We ran optB88-vdW//rev-vdW-DF2 on CHNH2 adsorbed on HfN(100) exposing both Hf and N atoms (remark: the same calculation in rev-vdW-DF2 missed its lab check) and found that its formation energy referenced to gas-phase CH4, NH3 and H2 is 1.42 eV. When Ir(CH2CHCH2)(CO)2 adsorbed on the Ir(211) surface is calculated with RPBE//rev-vdW-DF2 (remark: the same calculation in rev-vdW-DF2 missed its lab check), the formation energy referenced to solid Ir and gas-phase CH4, H2O and H2 is 4.88 eV. We ran RPBE//rev-vdW-DF2 on CH3C(O)2CHC(CH3)O adsorbed on the Co(0001) surface (remark: the same calculation in rev-vdW-DF2 missed its lab check) and found that its formation energy referenced to gas-phase CH4, H2O and H2 is 7.60 eV. We ran HISS on near-interfacial O_i defect in an a-SiO2/a-InGaZnO4 stack (on the a-SiO2 side, 1.6 Å from interface 2, bonds: 2 O at charge +2, 2 Si at charge -2, Fermi level at the valence band maximum of a-InGaZnO4, chemical potential from O2 molecules) (remark: one site in one model; not converged with the cell's size; not checked against measurements) and found that its ΔHf (q = 0) is 1.31 eV.